Computed values

r²SCAN+rVV10 predicts that the reaction Ge-S + HBr → Ge-Br + H-S of one molecule with one Ge-S bond in amorphous-phase GeS₂ (reaction product at one 2.35 Å bond chosen for a low-energy saddle point, where the attacked Ge had 2 S neighbours and the leaving S had 2 Ge, its other bond lying at 83° to this one) (remark: a learned potential made the glass) has a r(Ge_attacked–S_leaving) of 2.86 Å, a distance of the molecule's bromine atom from the attacked germanium atom of 2.40 Å, a distance of the transferred hydrogen atom from the molecule's bromine atom of 2.86 Å and a distance between the leaving S and the transferred H of 1.35 Å.